Computed values

[Cu(H2NSO3)(H2O)5]+ in aqueous media, octahedral, doublet, ligand bound by 1 amide N; ligand, in any protonation state: sulfamate
functional: ωB97M-V/SMD//B3LYP-D4 with 12 explicit outer waters
total IAO charge of the explicit outer hydration shell: 0.41 e